Simulation summary

Formula & Symmetry & System & Method & Remark & Result \\
\hline
monoclinic Cs$_{3}$Pr$_{2}$PmS$_{6}$ & C2/m & point defect V$_{S}$, on the 4i (0.23, 0, 0.69) site & DD-RSH-CAM & further charges may be stable; 4f levels left out & transition level above valence band (+2/+1) 2.73 eV; transition level below conduction band (+2/+1) 0.97 eV \\
BaCuSi2P3 & P21/m & Ge on P's site, site 4f at 0.38 0.55 0.25 & HSE06 & - & transition level above valence band (0/-1) 0.41 eV; transition level below conduction band (0/-1) 0.72 eV \\
orthorhombic Be$_{2}$PN$_{3}$ & Cmc2$_{1}$ & point defect Mn$_{Be}$ & HSE06 & - & transition level above valence band (-1/-2) 5.99 eV; transition level below conduction band (-1/-2) 0.34 eV; transition level above valence band (-2/-3) 6.26 eV; transition level below conduction band (-2/-3) 0.07 eV \\
I-Cu$_{2}$WS$_{4}$ & - & point defect Cl$_{S}$ & DD-RSH-CAM & - & transition level above valence band (+1/0) 1.50 eV; transition level below conduction band (+1/0) 1.30 eV \\
La2O2Se & P-3m1 & Mg on La's site & r²SCAN with HSE06 band edges & further charges may be stable & transition level above valence band (0/-1) 0.56 eV; transition level below conduction band (0/-1) 2.82 eV \\
1T-HfSe$_{2}$ & P$\bar{3}$m1 & point defect V$_{Hf}$ & r²SCAN+rVV10 with HSE06 band edges & - & transition level above valence band (+2/0) 0.10 eV; transition level below conduction band (+2/0) 1.06 eV; transition level above valence band (0/-2) 0.53 eV; transition level below conduction band (0/-2) 0.63 eV \\
wolframite-type InVO$_{4}$ & P2/c & point defect Mg$_{In}$ & HSE06 & further charges may be stable & transition level above valence band (+1/-1) 0.70 eV; transition level below conduction band (+1/-1) 2.33 eV \\
orthorhombic CaMgSi & Pnma & point defect N$_{Si}$ & r²SCAN with HSE06 band edges & - & transition level above valence band (+1/0) 0.08 eV; transition level below conduction band (+1/0) 0.21 eV \\